BaSrHfPbO₆ (space group Pmm2), constrained to the BaSrHfTiO₆ lattice by HSE06 -> computed band gap 3.91 eV
ordered Ta₁.₅Nb₀.₅O₅ (space group Pm) by PBEsol -> computed band gap 1.71 eV
Cu-In compound Cu₃In (space group P-3m1), at p = 2 GPa by WC -> computed band gap 0.00 eV
Au2NiIn (space group Pmmm) by revTPSS -> computed band gap 0.00 eV
TiTaCSi (space group R3m) by SCAN -> computed band gap 0.00 eV
Mg3Zn5O8 (space group Pm), -1% uniaxial strain along [001] by PBE -> computed band gap 1.57 eV
In2AlAs3 (space group Imm2), on the lattice of In2GaAs3 by PBEsol -> computed band gap 0.27 eV
ordered AlAs₀.₈₇₅Sb₀.₁₂₅ (space group Pm), under biaxial strain of +2% in the (001) plane by PBEsol -> computed band gap 1.14 eV
2H-AgGaO₂ (space group P6₃/mmc) by HSE03 -> computed band gap 1.69 eV; vs experimental value: AgGaO2 (β, cristobalite type): band gap 2.18 eV
FePtPdNi (space group Pmmm), +1.5% biaxial strain in the (010) plane by WC -> computed band gap 0.00 eV
strontium zirconium tin oxide Sr₂ZrSnO₆ (space group Pmm2) by HSE06@PBE -> computed band gap 4.35 eV
barium lead tin oxide Ba₂PbSnO₆ (space group P4/mmm) by AM05 -> computed band gap 0.00 eV